Simulation summary

compound & system & theory & remark & result \\
\hline
the reaction H2* → 2 H* on Ru(0001) precovered with 1.9 Me-amd per nm² & 1.59 nm² cell, Me-amd: N,N'-dimethylacetamidinate & r²SCAN+rVV10//rev-vdW-DF2 & the same calculation in rev-vdW-DF2 missed its lab check on clean surfaces' barriers & activation barrier from the adsorbed reactant 0.18 eV; reverse activation barrier from the separately adsorbed products 0.65 eV; energy of the transition state relative to the gas-phase reactant -0.47 eV \\
step Mo(C$_{6}$H$_{6}$)$_{2}$* → Mo(cyclo[CCHCHCHCHCH])(C$_{6}$H$_{6}$)* + H* on Mo(321) at a C$_{6}$H$_{6}$ precoverage of 1.2 × 10¹⁴ cm⁻² & slab area 1.67 × 10⁻¹⁴ cm² per cell & RPBE//rev-vdW-DF2 & an adsorbate's ring lies on the surface, and has nearly left its metal; DFT didn't follow the whole path & activation barrier from the adsorbed reactant 0.67 eV \\
the reaction RuF5* → RuF4* + F* on Al-terminated RuAl(100) precovered with 2.8 CH3CH(CH2)CH3 per nm² & 1.07 nm² cell & r²SCAN+rVV10//rev-vdW-DF2 & the same calculation in rev-vdW-DF2 missed its lab check on clean surfaces' barriers; it may split as it lands & activation barrier from the adsorbed reactant 0.82 eV \\
reaction Ir(hfac)(CO)2* → Ir(hfac)(CO)* + CO* on Ir(111) precovered with 5.6 CO per nm² & 1.61 nm² cell, hfac: hexafluoroacetylacetonate & RPBE//rev-vdW-DF2 & the reactant is unbound in this method, so this means little & activation barrier from the adsorbed reactant 0.32 eV \\